- PtSnSe4 (space group P2/c, monoclinic), 2D slab, 2 layers: DFT-LDA E_vac − E_VBM 5.9 eV
- α-quartz GeO2 (space group P3121, trigonal), (0001) facet, 5.8 Å film: r²SCAN E_vac − E_VBM 8.6 eV
- ZrNF (space group F-43m), (110) surface, 7.3 Å film: HSE E_vac − E_VBM 6.0 eV
- MoSSe (space group P-3m1), sheet, 2 layers: HSE E_vac − E_VBM 6.2 eV
- 2H-SiC (space group P63mc), (10-10) surface, 8.0 Å film, hydrogen-capped: GGA-PBEsol E_vac − E_VBM 5.0 eV
- theta-Al2O3 (space group C2/m), (100) surface, 17.3 Å film: GGA-PBEsol E_vac − E_VBM 6.9 eV
- AlB2P2As (space group P3m1, trigonal), (11-20) facet, 3.5 Å film: r2SCAN+D3(BJ) E_vac − E_VBM 5.9 eV
- BiSbI6 (space group R3, rhombohedral), 2D slab, 1 layer: HSE06@PBE E_vac − E_VBM 6.6 eV
- CuLiClBr (space group P3m1, trigonal), (11-20) facet, 5.8 Å film: WC E_vac − E_VBM 4.7 eV
- Al2ScLaO6 (space group Imm2, orthorhombic), (1 0 0) facet, 8.0 Å film: r²SCAN E_vac − E_VBM 6.5 eV
- LaBO3, (010)-oriented slab, about 8 Å thick: r²SCAN E_vac − E_VBM 6.6 eV
- rock salt MgS, (0 0 1) facet, 13.1 Å film: PW91 E_vac − E_VBM 5.6 eV
- t-Te, (0001) facet, 6.0 Å film: PBEsol+SOC E_vac − E_VBM 5.6 eV; vs lab value: Te (P3121): ionisation energy = 4.9 eV (sum of gap and electron affinity)
- MgO, (0 0 1) facet, 10.6 Å film: SCAN E_vac − E_VBM 5.5 eV; vs lab value: MgO (Fm-3m): ionisation energy = 6.7 eV (MIES)
- MgCd3ZnTe5 (space group R3m), (11-20) surface, 6.8 Å film: LAK E_vac − E_VBM 5.5 eV
- Sb4Se3Te3 (space group C2/m, monoclinic), (0 1 0) facet, 6.2 Å film: GGA-PBE E_vac − E_VBM 4.8 eV